## (010) surface of fluorinated β-Ga<sub>2</sub>O<sub>3</sub>, 11.6 F atoms/nm², ligand transfer F* + NbCl5 → Cl* + NbFCl4, which hands Cl to a top Ga atom (originally bonded to 3 F and 2 O), 1.37 nm² supercell
rev-vdW-DF2//r²SCAN+rVV10 results
remark: r2SCAN+rVV10 missed its lab check on barriers; a higher saddle may lie on the way; a lower path may exist; the surface is metastable, as it has a lower form
activation barrier (from the adsorbed state): 0.50 eV
transition-state energy (relative to the separated reactants): -1.11 eV
reverse barrier (from the adsorbed products): 0.06 eV

## bare amorphous InGaZnO4, Cl atom (bonded to Mo, and to Zn of the surface) of intact adsorbed MoO2Cl2, coverage 0.86 per nm²
PBEsol ΔSCF on r²SCAN+rVV10 geometries results
remark: not checked against measurements; one small patch, and a learned potential made the glass; partly dissociated, with a bond stretched by over 18%; at best metastable, as a reacted form is lower
core-level Cl 2p3/2 binding-energy shift (relative to Cl bonded to Mo in gaseous MoO2Cl2): -1.28 eV

## LaCu2 (P6/mmm)
RPBE results
remark: not checked against measurements
squared Drude plasma energy (along a): 28.1 eV²
squared Drude plasma energy (along c): 16.3 eV²

## free pair of neutral chromium and barium atoms, most stable electronic state found
scalar-relativistic r²SCAN results
highest occupied orbital energy (0.7 Å apart): -4.39 eV
highest occupied orbital energy (0.8 Å apart): -3.97 eV
highest occupied orbital energy (0.9 Å apart): -4.11 eV
highest occupied orbital energy (1 Å apart): -4.92 eV
highest occupied orbital energy (1.1 Å apart): -4.17 eV
highest occupied orbital energy (1.2 Å apart): -4.05 eV

## reaction Ta(Cp)* → Ta* + (Cp)* on N-terminated ε-TaN(10-11)
r²SCAN+rVV10//rev-vdW-DF2 results
remark: the same calculation in rev-vdW-DF2 missed its lab check; the saddle has no imaginary mode on a rigid slab
activation barrier from the adsorbed reactant: 3.12 eV

## the gas-phase ion-pair formation e⁻ + SbHBr → SbH⁺ + Br⁻ + e⁻
PBE0-D3(BJ)//ωB97X-D3(BJ) results
remark: not checked against measurements
thermochemical threshold energy at 0 K: 8.14 eV

## intermetallic Os<sub>2</sub>Al<sub>3</sub> (I4/mmm, no. 139), off-stoichiometric, +0.2 at.% Al
r²SCAN + transition-state theory with r²SCAN vibrations results
remark: this method missed its lab check on diffusion in compounds; a lower path may exist; uses lower magnetic states in which it wasn't relaxed
Arrhenius activation energy at 300 °C of the net-transport (not tracer) diffusivity of Al (along c): 3.71 eV
log10 of the net-transport (not tracer) diffusivity of Al in cm²/s at 100 °C (along c): -55.2
log10 of the net-transport (not tracer) diffusivity of Al in cm²/s at 300 °C (along c): -37.7
log10 of the net-transport (not tracer) diffusivity of Al in cm²/s at 400 °C (along c): -32.9
prefactor of the net-transport (not tracer) diffusivity of Al (along c): 8e-06 cm²/s
activation volume of the net-transport (not tracer) diffusivity of Al (along c): 0.77 atomic volumes

## N-decorated O vacancy near the interface of amorphous Al<sub>2</sub>O<sub>3</sub> on amorphous InGa<sub>3</sub>Zn<sub>2</sub>O<sub>8</sub>, 0.3 Å into the a-InGa<sub>3</sub>Zn<sub>2</sub>O<sub>8</sub> from interface 1
DFT-HSE06 results
remark: one site in one model; this method missed its lab check
isotropic N-14 hyperfine coupling of the atom with the most spin (charge state +3): 23.0 MHz

## zinc-blende InP (F-43m), I on P's site, charge +2, no free-carrier scattering, 1e20 defects/cm³
HSE06 (partly with r²SCAN force constants) + T-matrix and Boltzmann transport results
remark: the same calculation in r2SCAN missed its lab check on dopants that give free carriers; the defect's scattering is probably a little low
lattice thermal conductivity at 300 K (with only the defect's force-constant change): 23.6 W/(m K)

## Re atom occupying an W site in amorphous W<sub>2</sub>N, site average
RPBE on r²SCAN geometries results
remark: not checked against measurements; a learned potential made the glass
substitution energy (against bulk Re and bulk W): 0.03 eV

## ordered Hf<sub>0.5</sub>Zr<sub>0.5</sub>O<sub>2</sub> (Pc, no. 7), La dopant on a Hf site (La<sub>Hf</sub>), polar orthorhombic phase, Hf and Zr in alternate (001) planes, charge 0, spin 1/2, about C1 symmetry, nucleus: La with 8 O at 2.22 to 3.03 Å, part of the defect, 4.7 Å from the atom with the most spin
r²SCAN on HSE06 geometries results
remark: a lower, rearranged state exists; the defect's images may have set the spin's place
net spin on the atom (in its Voronoi cell): 0.011 electrons

## Si(110), with one H on each top Si atom, after adsorbing 1.6 HCl per nm², 1.25 nm² cell
HSE06//r²SCAN+rVV10 results
remark: a rebuilt layer, which a real surface needn't reach; r2SCAN+rVV10 missed its lab check on level shifts
shift of the vacuum level from the unmodified surface (against the potential deep in the slab): 0.36 eV

## B substituting for Si at the (113) twin boundary in C54 TiSi<sub>2</sub>, 1.4 solute atoms per square nanometre, a-axis shortest, c-axis longest
DFT-PBEsol results
remark: not checked against measurements
segregation energy from the same sort of site in bulk TiSi2 (negative if bound) (most stable site): -1.66 eV

## SiF(CH<sub>3</sub>)<sub>2</sub>* on Ru(0001)
rev-vdW-DF2 results
shortest bond from adsorbate Si to surface Ru: 2.40 Å
shortest bond from adsorbate F to surface Ru: 2.39 Å
longest C-Si bond length within the adsorbate: 1.91 Å
Si-F bond length within the adsorbate: 1.70 Å

## the 180° domain wall on (100) in tetragonal Pb0.667Sr0.333TiO3, one random arrangement of 180 sites
r²SCAN on r²SCAN+rVV10 geometries results
remark: not checked against measurements; its three steps pass no Sr
mean barrier for the wall to move one step, held flat: 27 mJ/m²

## La–Al co-doped polar o-phase HfO<sub>2</sub> (Pca2_1) with La on 3.12% and Al on 3.12% of cation sites, compensated by vacancies on 1.56% of O sites, all stresses relaxed to zero, one SQS model Hf<sub>30</sub>LaAlO<sub>63</sub>, homogeneous (not domain-wall) switching with polar and spacer layers swapped
DFT-r2SCAN results
remark: not checked against measurements
energy of the reversed state relative to the start, with the dopants left in place: 16.4 meV per formula unit
spontaneous polarization (half the charge switched along c): 46.0 μC/cm²